Calculated properties

r2SCAN molecular dynamics run on Cl-passivated Si(100) (2×1), one Cl per dimer atom, after 3.4 per nm² of Cl-to-F exchange, one impact of a neutral 25 eV Ar atom, normal incidence, b(F) = 1.55 Å and b(Si) = 1.89 Å, with F 1.5 Å above the top and Si at it, T_s = 0 K, depth counted from the highest atom of the host, positive below (remark: one trajectory, not a mean) finished: kinetic energy of the projectile at t = 1.2 fs = 25.02 eV, kinetic energy of the projectile at t = 7.1 fs = 24.95 eV, kinetic energy of the projectile at t = 13 fs = 24.39 eV, kinetic energy of the projectile at t = 19 fs = 22.28 eV, kinetic energy of the projectile at t = 25.2 fs = 19.61 eV, kinetic energy of the projectile at t = 31.8 fs = 18.98 eV
r2SCAN molecular dynamics run on adsorbate-free buckled-dimer Ge(100)-p(2×2) surface, one impact of a neutral 25 eV Ar atom, perpendicular incidence, path 1.00 Å from one Ge lying 1.6 Å below the top and 1.57 Å from a second Ge lying 3.0 Å below the top, slab temperature 0 K, depths referenced to the highest host atom, positive downward (remark: one trajectory, not a mean) finished: kinetic energy of the projectile at t = 41.8 fs = 11.46 eV, kinetic energy of the projectile at t = 82.2 fs = 1.27 eV, kinetic energy of the projectile at t = 165.6 fs = 2.06 eV, kinetic energy of the projectile at t = 228.6 fs = 2.28 eV, kinetic energy of the projectile at t = 300.6 fs = 2.53 eV
r2SCAN molecular dynamics run on Si0.5Ge0.5(100)-(2×1):Cl surface with one Cl bonded to each dimer atom, one impact of a neutral 15 eV Ar atom, vertical incidence, aimed 0.1 Å from the highest Si, line passing 0.64 Å from an Cl at z = +1.9 Å and 0.10 Å from an Si at z = 0 (z up from the top), slab 0 K, depth below the host's top atom, negative above (remark: one trajectory, not a mean) finished: kinetic energy of the projectile at t = 60 fs = 1.70 eV, kinetic energy of the projectile at t = 98.3 fs = 0.27 eV, kinetic energy of the projectile at t = 182.3 fs = 0.25 eV, kinetic energy of the projectile at t = 266.3 fs = 0.22 eV, kinetic energy of the projectile at t = 350.3 fs = 0.23 eV, kinetic energy of the projectile at t = 434.3 fs = 0.23 eV